Calculations on the (116) surface of tetragonal BaCu2Sb2 in I4/mmm with RPBE (remark: on (116), O next to Ba and Cu, H to Cu and Sb) yield an Ea(H2O(g) dissociative adsorption, RPBE) of 0.74 eV, a ΔE‡(H2O* dissociation, RPBE) of 1.21 eV and a DFT-RPBE transition state energy for dissociative chemisorption of H2O of 0.736 eV. Calculations on tetragonal Fe5GeB2 in I4/mcm (double counting: fixed, kelvin: 600) with r2SCAN+DMFT at 600 K with a fixed double counting yield a magnetic-ion share of the DMFT DOS at the gap edge where that share is smaller (0 if gapless or if a wide band sets the gap) of 0.00 %. Calculations on the (041) surface of orthorhombic Mg2MnPd5 in Pbam with r2SCAN (remark: on (041), S next to Mg, Mn and Pd, H to Mn and Pd) yield a DFT-r2SCAN energy of side-by-side H2S dissociation products of -1.32 eV. With r2SCAN, we obtain for BaPd3Tl2 in P6mm a formation energy of -0.5 eV/atom. With r2SCAN+rVV10, we obtain for tetragonal Ba4Zr3O10 in I4/mmm a bulk modulus of 143 GPa. With r2SCAN+rVV10, we obtain for the (131) surface of monoclinic Sc3SiTe2 in C2/m a surface energy per unit area of 0.7 J/m². Calculations on RbY2CuS4 in Cmcm with r2SCAN+rVV10 yield a minimum energy separation to the next conduction band for states near the CBM of 0.00 eV, an effective electron mass mn* in the direction of lowest mass of 0.33 mₑ, an effective electron mass mn* in the direction of largest mass of 2.29 mₑ, a magnitude of the exchange splitting of the conduction band edge of 0.00 eV, a CB to CB+1 separation ΔE at the CBM k-point of 0.19 eV and a minimum energy spacing between the highest and second-highest valence bands near the band edge of 0.06 eV. Calculations on monoclinic SbB15Se16 in Cm with r2SCAN+D4 yield a magnetization M of 0.0 Bohr magnetons per atom. Calculations on zabuyelite (Li2CO3) in C2/c with G0W0 from r2SCAN yield a theoretical direct bandgap Eg,dir (G0W0 with SOC) of 9.73 eV and a theoretical difference between the direct and fundamental band gaps (G0W0+SOC) of 0.15 eV. With r2SCAN (on a learned potential's structures, which DFT didn't relax again where its forces were small, with any size correction from that potential's own relaxations), we obtain for monoclinic Bi2(SeO3)2(SeO4) in C2/c an interstitial Cu migration barrier along the lowest-energy path of 0.261 eV. Calculations on Fe6GeSi in P4/mmm with r2SCAN yield a formation energy of -0.1 eV/atom. Calculations on orthorhombic CsNiFeF6 in Imma (ion: F, by: vacancy, directions: 3) with a learned potential (on structures that it relaxed and DFT didn't) yield an activation energy for fluorine migration in all three dimensions by the vacancy mechanism, from a machine-learned interatomic potential of 0.756 eV. With r2SCAN, we obtain for the (120) surface of ZnHfN2 in Pna21 a surface energy per unit area of 1.8 J/m². Calculations on monoclinic TeSO4 in Cc with r2SCAN yield a shear modulus G of 19 GPa and a Young's modulus of 46 GPa. Calculations on rhombohedral Pd4Zn in R-3m with r2SCAN+rVV10 yield a formation energy of -0.2 eV/atom. Calculations on SrPd2Al in Pnma with r2SCAN yield a formation energy of -0.7 eV/atom.